- am-InGaZnO₄, O atom (bonded to 2 Ga and 2 Zn; 3.90 Å from the defect) at an O vacancy holding one H (charge -1; as H on metal; the missing O was bonded to 2 Ga and 1 Zn; nearest metals Zn at 1.6 Å, Ga at 1.8 Å, Ga at 1.9 Å, Zn at 3.2 Å and In at 3.3 Å): LAK on r2SCAN geometries (remark: such values missed their lab check; a learned potential made the glass; it may ionize in a larger cell; metals trap two of the electrons, and in HSE06 such forms are almost never as stable as charge +1) ¹⁷O NMR quadrupolar coupling parameter C_Q -1.50 MHz